{"formula": "HfPd2Cu", "sg": "I4/mmm", "xc": "DFT (r2SCAN)", "N(E) within ~0.2 eV of E_F [states/eV per atom]": 0.361, "avg. Fermi velocity v_F [10⁵ m/s]": 5.621}
{"formula": "Co5Al", "sg": "P-62m", "xc": "DFT (PBEsol)", "N(E) within ~0.2 eV of E_F [states/eV per atom]": 1.250, "spin polarization near E_F [%]": -62.60, "G_Hill [GPa]": 85.03, "aggregate Young's modulus Y (VRH) [GPa]": 225.1, "elastic constant C11 [GPa]": 336.1, "elastic constant C12 [GPa]": 187.8}
{"formula": "La5GaSe4(100) surface", "sg": "I4/m", "case": "4.8 Å film", "xc": "DFT (r2SCAN)", "N(E) within ~0.2 eV of E_F [states/eV per atom]": 0.757}
{"formula": "LaRhGa", "sg": "P4/nmm", "xc": "r²SCAN+D3(BJ)+SOC", "N(E) within ~0.2 eV of E_F [states/eV per atom]": 0.730}
{"formula": "LaSc2Al3", "sg": "P4/mmm", "xc": "mBEEF", "N(E) within ~0.2 eV of E_F [states/eV per atom]": 0.475}
{"formula": "Y2PdGe(110) surface", "sg": "P21/m", "case": "10.0 Å film", "xc": "HSEsol", "N(E) within ~0.2 eV of E_F [states/eV per atom]": 0.545}
{"formula": "Ag4Al5(001) surface", "sg": "P-1", "case": "13.5 Å film", "xc": "HSEsol", "remark": "doubtful", "N(E) within ~0.2 eV of E_F [states/eV per atom]": 0.270}
{"formula": "Hf4RhPd", "sg": "Cmmm", "xc": "r²SCAN+SOC", "N(E) within ~0.2 eV of E_F [states/eV per atom]": 0.597}
{"formula": "Zr2MnRh", "case": "film with its surfaces parallel to the (110) planes, about 11 Å thick, with Fe for the outermost Mn", "xc": "HSE12", "N(E) within ~0.2 eV of E_F [states/eV per atom]": 0.359}
{"formula": "Li2NbF6", "sg": "P-31m", "case": "(10-10) surface, 8.6 Å film", "xc": "DFT (PBEsol)", "N(E) within ~0.2 eV of E_F [states/eV per atom]": 1.591}
{"formula": "ScZr4N5", "case": "film with its surfaces parallel to the (110) planes, about 10 Å thick ({210} on the underlying cubic axes), with O for the outermost N", "xc": "DFT (r2SCAN)", "N(E) within ~0.2 eV of E_F [states/eV per atom]": 0.420}
{"formula": "NaCl-type ScSe(110) surface", "case": "21.0 Å film", "xc": "DFT (r2SCAN)", "N(E) within ~0.2 eV of E_F [states/eV per atom]": 0.630}
{"formula": "Fe3N2(001) surface", "sg": "Pnma", "case": "5.5 Å film", "xc": "DFT (r2SCAN)", "N(E) within ~0.2 eV of E_F [states/eV per atom]": 0.603, "spin polarization near E_F [%]": -21.13, "maximum site-projected spin moment [Bohr magnetons]": 3.151}
{"formula": "Co3Ni(111) surface", "sg": "Pm-3m", "case": "4.0 Å film", "xc": "DFT (PBEsol)", "N(E) within ~0.2 eV of E_F [states/eV per atom]": 1.166, "spin polarization near E_F [%]": -70.11, "maximum site-projected spin moment [Bohr magnetons]": 1.745}
{"formula": "V2Ru2Ga(110) surface", "sg": "Cmcm", "case": "11.9 Å film", "xc": "DFT (r2SCAN)", "N(E) within ~0.2 eV of E_F [states/eV per atom]": 0.643}
{"formula": "Au5Ag(10-10) surface", "sg": "P-62m", "case": "12.9 Å film", "xc": "DFT (r2SCAN)", "remark": "doubtful", "N(E) within ~0.2 eV of E_F [states/eV per atom]": 0.250}
{"formula": "Mg8PdAu2(001) surface", "sg": "Immm", "case": "12.5 Å film", "xc": "v2-sregTM", "N(E) within ~0.2 eV of E_F [states/eV per atom]": 0.387}
{"formula": "Rb2AcOsO6", "sg": "Fm-3m", "xc": "rMS-RPBEl", "N(E) within ~0.2 eV of E_F [states/eV per atom]": 0.504}
{"formula": "ScHf2Zr3N6", "sg": "C2/m", "case": "(010) surface, 4.8 Å film", "xc": "SOGGA", "N(E) within ~0.2 eV of E_F [states/eV per atom]": 0.568}
{"formula": "Fe5Co3(100) surface", "sg": "I4/mmm", "case": "5.9 Å film", "xc": "HISS", "remark": "doubtful: the cells may be in different spin or electronic states, so their differences needn't come from the stated change", "N(E) within ~0.2 eV of E_F [states/eV per atom]": 0.186, "spin polarization near E_F [%]": -3.67}
{"formula": "Ca3Pd2As4", "sg": "C2/m", "xc": "rMS-RPBEl", "N(E) within ~0.2 eV of E_F [states/eV per atom]": 0.327}
{"formula": "W2CoPt(100) surface", "sg": "I4/mmm", "case": "7.5 Å film", "xc": "hybrid DFT (HSE06)", "N(E) within ~0.2 eV of E_F [states/eV per atom]": 0.514}
{"formula": "InAl2C(10-10) surface", "sg": "P63/mmc", "case": "5.4 Å film", "xc": "HISS", "N(E) within ~0.2 eV of E_F [states/eV per atom]": 0.237}
{"formula": "Fe2Co3", "case": "film with its surfaces parallel to the (0001) planes, about 10 Å thick ({111} on the underlying cubic axes)", "xc": "PBEsol+SOC", "remark": "not the ground state", "N(E) within ~0.2 eV of E_F [states/eV per atom]": 1.382, "maximum site-projected spin moment [Bohr magnetons]": 2.321, "maximum absolute local orbital moment [Bohr magnetons]": 0.075}